Calculated properties

At the r2SCAN ΔSCF on r2SCAN+rVV10 geometries level, a C atom (in C6H6N; bonded to N and 2 C) of the adsorbed product of the step OH* + aniline → NHPh* + H2O on hydroxylated hexagonal La<sub>2</sub>O<sub>3</sub>(0001) (10.0 OH/nm²) (coverage 0.83 per nm²) (remark: not checked against measurements; one of several forms of this termination; the surface is metastable, as it has a lower form; the product may have lower forms) shows an initial-state part of the C 1s shift (relative to C bonded to N and 2 C in gaseous aniline) of -0.79 eV.
At the r2SCAN ΔSCF on r2SCAN+rVV10 geometries level, a C atom (in a molecule with no bond to the surface; bonded to 2 H, N and C; one of 4 alike) of intact adsorbed Hf(NEtMe)4 on amorphous SiO<sub>2</sub> surface with Si-CH<sub>3</sub> species at an areal density of 4.1 nm⁻² (coverage 0.69 per nm²) (remark: not checked against measurements; one small patch, and a learned potential made the glass) shows a ΔE<sub>IS</sub>(C 1s) relative to C bonded to 2 H, N and C in gaseous Hf(NEtMe)4 of -0.09 eV.
According to r2SCAN ΔSCF on r2SCAN+rVV10 geometries, a C atom (bonded to O and 2 C; one of 2 alike) of intact adsorbed acetylacetone (enol) on hydroxylated α-Al<sub>2</sub>O<sub>3</sub>(1-102) (4.1 terminal OH/nm², 4.1 bridging OH/nm²) (coverage 0.82 per nm²) (remark: not checked against measurements; at best metastable, as a reacted form is lower) has an initial-state part of the C 1s shift (relative to C bonded to O and 2 C in gaseous Hacac, C-O 1.25 Å, C-C 1.43 to 1.50 Å) of 0.84 eV.
At the r2SCAN ΔSCF on r2SCAN+rVV10 geometries level, a C atom (in C2H5Zn; bonded to 2 H, C and Zn) of the adsorbed product of the step O-H* + ZnEt2 → O-ZnEt* + C2H6 on TiN(111), with a full layer of O in the places of the next N, and H on one O in three (coverage 1.08 per nm²) (remark: not checked against measurements; an idealized termination; the product may have lower forms) shows an initial-state part of the C 1s shift (relative to C bonded to 2 H, C and Zn in gaseous ZnEt2, after adding the adsorbate-free surface's work function) of -0.04 eV.
According to r2SCAN ΔSCF on r2SCAN+rVV10 geometries, a C atom (bonded to 3 H and O; one of 4 alike) of intact adsorbed Sn(OMe)4 on bare Cu(111) (coverage 1.14 per nm²) (remark: not checked against measurements; partly dissociated, with a bond stretched by over 18%) has an initial-state part of the C 1s shift (relative to C bonded to 3 H and O in gaseous Sn(OMe)4, after adding the adsorbate-free surface's work function) of 0.50 eV.